Computed values

crystal  symmetry  theory  cell parameter a [Å]  unit-cell parameter c [Å]
hexagonal Ta₂Ni₃Ga  P6₃/mmc  DFT-PBE  4.906  7.754